Crystal	Symmetry	System	Theory	Result
BaO5Pr2Zn	I4/mcm	-	DFT (PBEsol)	mean density of states in a window of roughly ±0.4 eV centred on E_F 1.162 states/eV per atom; degree of spin polarisation around E_F 99.96 %; maximum atom-resolved spin moment 1.826 μ_B
As4Fe3Mn8Ni	P-43m	-	PET-OMat-S (machine-learned potential)	average volume per atom 11.9 Å³ per atom
Ag4Pt5Ti3	Cm	-	PET-OMat-S (machine-learned potential)	heat of formation -0.33 eV per atom
Co5Si3	P63/mcm	neutral Co vacancy (15-fold site), 32-atom cell, Co-rich	SevenNet-l3i5 (machine-learned potential)	ΔE_f 0.98 eV
AlIn3P2Sb2	Amm2	substitutional S impurity at the P site, 25% S	hybrid DFT (HSE06)	calculated highest occupied to lowest unoccupied eigenvalue gap 0.000 eV
(11-20)-oriented BiC2InNb4 surface	P-6m2	8.1 Å film	MACE-MPA-0 (machine-learned potential)	surface energy per unit area 1.64 J/m^2
Bi2BrO4Sm	P4/mmm	neutral Sm vacancy, 32-atom cell, from the pure elements	PET-OMat-S (machine-learned potential)	ΔE_f 13.72 eV
Pt3Ag3Te8	R-3m	neutral Te-on-Ag antisite (6-fold site), 28-atom cell	hybrid DFT (HSE06)	mean density of states in a window of roughly ±0.4 eV centred on E_F 0.356 states/eV per atom